Simulation summary

When Ag2Cu3Zn (P4/mmm) is calculated with optB88-vdW, the density of states within about 0.2 eV of the Fermi level is 0.299 states/eV per atom.